First-principles data

[DFT-HSE06] alpha-aluminum oxide, hydrogen in an interstitial position, charge 0, spin 1/2, about S6 symmetry, nucleus: O with 4 Al at 1.86 to 1.97 Å, 4.64 Å from the atom with the most spin, mean of 6 alike (remark: this charge is never the stable one): isotropic ¹⁷O hyperfine coupling a = -1.49 MHz, axial ¹⁷O hyperfine coupling b (A∥ = a + 2b) = -0.30 MHz, quadrupole coupling eQVzz/h of ¹⁷O = 2.34 MHz, field-gradient asymmetry η = 0.51, net spin on the atom (in its Voronoi cell) = 0.002 electrons, net p spin on the atom (in its PAW sphere) = 0.001 electrons
[RPBE on rescaled rev-vdW-DF2 geometries] near-surface H migration away from the bulk at stepped Mo(321), H areal density 1.8 nm⁻², from the energetically preferred site 2.15–4.3 Å below the surface to that in the top 2.15 Å: overall barrier (without zero-point energy) = 0.24 eV